orthorhombic CaHfO3 (temperature: 1900, phases: crystal) was studied in r2SCAN meta-GGA, where its volume of the crystal at 1900 K from ab initio molecular dynamics equals 13.58 Å3/atom.